At the HSE06 level, an interstitial Mg atom in beta-Si₃N₄ shows a minimum Mg–N interatomic distance in charge state +2 of 2.38 Å and a minimum Mg–N interatomic distance in charge state 0 of 2.06 Å.
According to r2SCAN, an interstitial Mg atom in Al₇BN₈ (Cm) (alloy with an ordered atomic arrangement) has a minimum Mg–N interatomic distance in charge state +2 of 1.91 Å.